Simulation summary

crystal	symmetry	system	method	remark	result
Cr-doped monoclinic ZrO2 (P21/c) with Cr on 12.5% of cation sites and charge-compensating vacancies on 3.12% of O sites	-	zero pressure, one Zr28Cr4O62 SQS	GGA-PBEsol	-	mean static permittivity (at fixed strain) 20.1; lowest principal static permittivity (at fixed strain) 16.8; middle principal static permittivity (at fixed strain) 20.7; highest principal static permittivity (at fixed strain) 22.7
dissociative electron capture by gaseous GeCl2(CO) to form the GeCl2⁻ anion and neutral CO	-	-	PBE0-D3(BJ)//ωB97X-D3(BJ)	not checked against measurements	thermochemical threshold energy at 0 K -1.32 eV
the (-111) twin boundary in monoclinic HfO2	-	-	GGA-PBEsol	not checked against measurements	grain boundary energy 0.871 J/m²
MgAl2	#141	monocrystalline with (100) top facet, current flow along [010], zero surface specularity	r²SCAN + a Boltzmann size-effect model	not checked against measurements; its bulk resistivity comes from a calculation that missed its lab check	square-wire resistivity at 295 K (5 nm wide) 18.7 μΩ cm; square-wire resistivity at 295 K (10 nm wide) 12.1 μΩ cm; square-wire resistivity at 295 K (20 nm wide) 8.62 μΩ cm